Simulation summary

| Compound | Symmetry | System | Theory | Remark | Result |
|---|---|---|---|---|---|
| a shorted capacitor of wurtzite Al0.67Sc0.33N (0001) between Pt(111) electrodes | - | 8 cation planes thick, ordered alloy with zigzag chains of the rarer cation, fcc Pt strained to fit the film, abrupt single-domain model, polarized from bottom to top, with one N vacancy in the layer of cation plane 3 from the bottom, one per 55 Å², neutral cell | RPBE on r2SCAN+rVV10 geometries | not checked against measurements | defect formation energy of the vacancy (chemical potential from N₂ at 0 K, no correction applied) 3.03 eV |
| oxygen vacancy near the interface of (0001)-oriented GaN with HfO₂ | - | 3.9 Å deep in a-HfO₂ on N-face GaN (0001̄), interface 2, 4 Hf neighbours | HISS | one site in one model; a metastable level in HSE06; the same calculation in HSE06 missed its lab check | energy of the +1/0 transition level relative to the valence-band edge of GaN 3.08 eV |
| diffusion of the pair of substitutional C and a vacancy on Si sites along the coincidence interface of tetragonal MoSi2(110) with Ta-terminated WC-type TaN(0001) | - | matched at 4:9 surface cells, rotated by 0.1°, TaN strained by 2.8% and 2.5% | DFT-PBEsol | the same calculation in r2SCAN missed its lab check; an idealized interface; may be too low, as the bulk's cell is small | migration barrier in the easiest direction minus the bulk's, plus the segregation energy -2.14 eV |
| Nb | Im-3m | in tension along [111], other stresses relaxed | DFT-PBEsol | - | true tensile stress σ at ε = 12.5% 10.7 GPa; true tensile stress σ at ε = 15% 14.0 GPa; true tensile stress σ at ε = 17.5% 17.0 GPa; true tensile stress σ at ε = 20% 19.8 GPa; true tensile stress σ at ε = 22.5% 22.5 GPa; true tensile stress σ at ε = 25% 24.6 GPa |
| hydrogen interstitial defect in a-In-W-O, In/W = 14/1 | - | 156-atom supercell, sample 4 | DD-PBE0 | a learned potential made the glass; not checked against measurements | charge transition level ε(+1/-1) below the CBM using the lowest-energy site of each charge state (-1 state restricted to the hydride) -0.89 eV; E_CBM − ε(+1/-1), each charge state in its own ground-state site -0.42 eV |
| A-type lanthanum sesquioxide | - | substitutional chromium on the lanthanum site (Cr_La), using elemental reference phases for the atomic chemical potentials | DFT-HSE06 | a hybrid suits this metal reservoir poorly; not checked against measurements | defect formation energy ΔH_D,q (q = +3, E_F = E_V) -0.38 eV |
| Si vacancy with 3 N in place of 3 C beside it near the interface of SiO2 on the polar faces of 4H-SiC | - | 3.2 Å from the SiO₂/4H-SiC(0001) Si-face interface (interface 1), on the 4H-SiC side | HISS | one site in one model; shallow levels aren't counted | thermodynamically stable charge state with E_F at the 4H-SiC valence band maximum 0.00 e; most stable charge state when E_F lies at the CBM of 4H-SiC -1 e |
| amorphous In-Ga-Zn-O (In:Ga:Zn = 3:2:1) | - | O atom (bonded to 2 In and 1 Ga; 2.62 Å from the defect) at interstitial H (charge -1; as a hydroxyl; nearest metals In at 2.6 Å, In at 2.6 Å, Ga at 2.7 Å, In at 2.7 Å and Ga at 3.0 Å) | DFT-r2SCAN | not checked against measurements; a learned potential made the glass; it may ionize in a larger cell; metals trap two of the electrons, and in HSE06 such forms are almost never as stable as charge +1; without the cell's charged background, about 0.2 eV higher per unit of positive charge; with the core hole its sign may differ | initial-state oxygen 1s core-electron binding energy minus its mean value in the film without defects -0.38 eV; initial-state oxygen 1s core-electron binding energy minus that of the same atom without the defect -0.12 eV |
| a rearranged form of bare monoclinic ZrO2(001), after replacing 0.9 O per nm² by S | - | 1.07 nm² cell | r2SCAN+rVV10 | - | back-bond scission count per cell 0 |
| Si (elemental silicon) | - | sulfur substitutional (S_Si), neutral charge state | DFT-r2SCAN | rough, as its electronic state depends on the k-points; sensitive to a small gap between the defect's levels | bond-stretching force constant k between S and its nearest Si neighbor 2.2 eV/Å²; k_stretch(S–Si) for the 2nd–4th closest Si atoms to S 0.1 eV/Å² |
| monoclinic hafnium(IV) oxide | P2₁/c | indium–lithium defect pair (In_Hf–Liᵢ), charge-state-specific ground-state geometry | DFT-HSE06 | not checked against measurements | relaxation volume (charge state +1, electron reservoir at the VBM) 6.2 Å³; charge-state +1 relaxation volume, Fermi level pinned to the conduction band edge 6.2 Å³ |
| wurtzite cadmium(II) selenide | - | substitutional manganese on the cadmium site (Mn_Cd) | r2SCAN+rVV10 with HSE06 band edges | a further charge may be stable; this method missed its lab check | only thermodynamically stable charge state 0.00 e |
| ceria (ceric oxide) | Fm3̄m | substitutional nickel on the cerium site (Ni_Ce) | DFT-r2SCAN | - | number of unpaired electrons (q = +5) 3; number of unpaired electrons (q = +3) 1; number of unpaired electrons (q = +2) 0.0; number of unpaired electrons (q = +1) 1; number of unpaired electrons (q = -1) 1; number of unpaired electrons (q = -2) 0.0 |
| SiC (carborundum) | P6₃mc | interstitial Al at the core of the basal 90° Shockley partial dislocation with C core atoms, 4H polytype, Burgers vector 1/3⟨1-100⟩, line along ⟨11-20⟩, glide plane (0001), core structure: glide set, with the double-period reconstruction, one defect per 12.3 Å of line | HSE06 on r2SCAN geometries | the same calculation in r2SCAN missed its lab check in Si | E_b to the dislocation (E_b > 0 attractive), E_F at midgap, q_core = +1, q_bulk = +3 3.46 eV; binding energy to the dislocation in charge state +3 (positive = attractive) 1.76 eV; binding energy to the dislocation in charge state +1 (positive = attractive) 4.67 eV |
| individual Ti adatom at the Al(111) B-step with triangular microfacets | - | - | transition-state theory on r2SCAN+rVV10 | this method missed its lab check on barriers; the adatom is metastable, as it's lower once it enters or rearranges the surface; functionals disagree on its spin; the prefactor is assumed, and may be tenfold off | hopping rate per path along the step edge, at its foot, at 25 °C 2.2e+08 s⁻¹; hopping rate per path along the step edge, at its foot, at 100 °C 1.5e+09 s⁻¹; hopping rate per path along the step edge, at its foot, at 250 °C 1.3e+10 s⁻¹; hopping rate per path along the step edge, at its foot, at 400 °C 4.3e+10 s⁻¹ |
| single Pd adatom at an A step (with a square microfacet) of Ag(111) | - | - | transition-state theory on r2SCAN+rVV10 | this method missed its lab check on barriers; the prefactor is assumed, and may be tenfold off | step-down rate per path via exchange with a step-edge atom at 25 °C 3.1e+09 s⁻¹; step-down rate per path via exchange with a step-edge atom at 100 °C 1.1e+10 s⁻¹; step-down rate per path via exchange with a step-edge atom at 250 °C 4.9e+10 s⁻¹ |
| wet-etch step in which water cleaves the Zr-O bond of Zr(OSiH₃)₂(OH)-OSiH₃ (cluster model of Zr silicate) | - | hydrolysis in pure water, 3 additional explicit water molecules | ωB97M-V/SMD//B3LYP-D4 | this method missed its lab check; the change with temperature is unreliable; the metal has fewer neighbors than in many solids, so may react far more easily than its film; the metal may hold too few waters; ωB97M-V's barriers on metals are below measured ones; forms with a further bridge, which can be much lower, were left out | effective activation Gibbs energy at 80 °C (maximum rise above the lowest preceding minimum, reactants included) 53.1 kJ/mol; log10 of the reaction rate per bond in 1/s from the Eyring equation for pure water at 80 °C 5.0; effective activation Gibbs energy at 160 °C (maximum rise above the lowest preceding minimum, reactants included) 54.7 kJ/mol; log10 of the reaction rate per bond in 1/s from the Eyring equation for pure water at 160 °C 6.4 |
| amorphous SiO2 with 4.1 OH per nm² | - | band of the bend of CH bonded to two C and Hf (the 5th highest in wavenumber of 6 such; 2 modes per cell) at the reacting site before the step O-H* + (O)2Hf(C5H5)(NMe2)* → (O)3Hf(C5H5)* + HNMe2 (earlier: HfCp(NMe2)3 binds at O-H and loses NMe2 as HNMe2, then the grafted group loses NMe2 as HNMe2 to another O-H), 1.5 nm² cell | DFT-PBEsol | such values missed their lab check in r2SCAN+rVV10; one small patch, and a learned potential made the glass | intensity-weighted average harmonic wavenumber 901 cm^-1 |
| surface reaction H₂O_ads → OH_ads + H_ads on Mo(110) with 4.5 × 10¹⁴ cm⁻² of preadsorbed N(CH₃)₂ | - | 1.12 nm² of surface per periodic cell | rev-vdW-DF2 | this method missed its lab check on clean surfaces' barriers; the layer rearranges into a higher form than its reference, and a lower one may exist | barrier height from the adsorbed reactant to the transition state 0.38 eV; E_a,rev (from separately adsorbed products) 1.87 eV |
| glassy GeSe₂ | - | reaction Ge-Se + HF → Ge-F + H-Se of one molecule with one Ge-Se bond, a single 2.4 Å bond, picked for its low product energy, between the attacked Ge (bound to 4 Se) and the leaving Se (bound to 2 Ge, bond angle 79°) | r2SCAN+rVV10 | barely checked against measurements; a learned potential made the glass; probably about 0.2 eV too low, to judge by coupled cluster on molecules; the highest of 2 saddles | E_TS (vs. free gas + empty glass) 0.79 eV; activation energy relative to the molecule's lowest-energy state next to the bond 1.17 eV |
| elementary step cyclo[CH(O)CHCH₂CH₂CHCH]* + O* -> cyclo[CH(O)CHCHCH₂CHCH]* + OH* on the Ir(100) surface | - | - | rev-vdW-DF2 | not checked against measurements | energy of reaction with all species adsorbed separately -0.58 eV |
| TaC (tantalum(IV) carbide) | Fm3̄m | unsupported (100) film with a thickness of 1.34 nm, made, 6-atomic-layer film with current flowing along [011] at 300 K | PBEsol + non-self-consistent spin-orbit coupling on rescaled r2SCAN geometries | not checked against measurements | G_ball/W 16.2 G₀/nm; G_ballistic/A 0.940 ×10¹⁵ S/m²; specific ballistic conductance (G/A) divided by its bulk value 0.870; conductivity ratio σ/σ_bulk assuming equal, constant relaxation times 0.774 |
| a free-standing (001) film of 8 cation layers cut from tetragonal (P42/nmc) Hf0.5Zr0.5O2 | - | indexed on a 3.6 × 3.6 × 5.2 Å cell, Hf and Zr in alternate planes, with 2 H2O taken up on each face per 26 Å² cell | LDA on r2SCAN+rVV10 geometries | not checked against measurements; it may have no barrier to the lower form; only metastable | E_rel w.r.t. monoclinic P21/c bulk and H₂O(g) at 0 K -15.5 meV per cation |
| amorphous In-Zn oxide (In:Zn = 2:1) | - | O atom (bonded to 3 In at 2.04 to 2.11 Å), defect-free, quenched sample 8 | HSE06 on r2SCAN geometries | such values missed their lab check; a learned potential made the glass | NQCC C_Q for ¹⁷O 4.82 MHz |